When the (Sb_Si + Va_Si) complex in diamond cubic Si (charge 0, spin 1/2, about Cs symmetry, nucleus: Si with 3 Si at 2.34 to 2.35 Å and 1 Sb at 2.59 Å, 6.02 Å from the atom with the most spin) is calculated with HSE06 (remark: the ground state is unsure; the isotropic part lacks core polarization), the principal ²⁹Si hyperfine value (smallest in size) is -11.4 MHz, the principal ²⁹Si hyperfine value (middle in size) is -11.7 MHz and the principal ²⁹Si hyperfine value (largest in size) is -26.5 MHz.